InGaAlP3 in Imm2 was studied in r2SCAN+D3(BJ), where its hole mass (harmonic mean over directions) equals 0.266 m_e. Within DFT (PBEsol), orthorhombic Ba2SrTi3O9 in Cmmm (at 5 GPa) (remark: doubtful) is found to have a hole mass (harmonic mean over directions) of 1.110 m_e. Within DFT (PBE), beta-Zr2N2S is found to have a hole mass (harmonic mean over directions) of 0.474 m_e. orthorhombic HfGeO4 in Cmmm was studied in DFT-LDA, where its hole mass (harmonic mean over directions) equals 1.754 m_e. Within revPBE, tetragonal Li2TaNbO6 in P4/m (remark: doubtful) is found to have a hole mass (harmonic mean over directions) of 1.959 m_e. Within DFT (PBEsol), monoclinic ScAlN2 in Cm (biaxially strained by -1% in the (010) plane) is found to have a hole mass (harmonic mean over directions) of 2.815 m_e. rhombohedral WMoS4 in R3m (biaxially strained by +1.5% in the (0001) plane) was studied in PBE+D3(BJ), where its hole mass (harmonic mean over directions) equals 0.597 m_e, its energy relative to the unstrained cell equals 6.620 meV/atom and its mean in-plane stress, positive in tension equals 4.170 GPa. tetragonal SiSe2 in I-42d (using the SiS2 cell parameters) was studied in revPBE, where its hole mass (harmonic mean over directions) equals 0.476 m_e. orthorhombic ZnSiO3 in Ibam (under uniaxial strain of +0.75% in the [100] direction) was studied in DFT (PBEsol), where its hole mass (harmonic mean over directions) equals 1.611 m_e, its energy relative to the unstrained cell equals 0.130 meV/atom and its uniaxial stress, positive in tension equals 0.339 GPa. monoclinic In3AlN4 in Pm (biaxially strained by -1.5% in the (001) plane) was studied in PBEsol+D3(BJ), where its hole mass (harmonic mean over directions) equals 0.208 m_e. orthorhombic K2S3 in Cmc21 was studied in PBE+D3, where its hole mass (harmonic mean over directions) equals 2.704 m_e. Within GLLB-SC, Mg3ZnCd2S3Se3 in Cm (+1.5% uniaxial strain along [010]) is found to have a hole mass (harmonic mean over directions) of 0.514 m_e.